Calculated properties

CsCdBiBr6(11-20) in P312, #149, 14.5 Å thick layer / r2SCAN+D3(BJ)-ATM+SOC (remark: doubtful: it includes the strain energy of another functional's geometry) / surface energy: 0.18 J/m2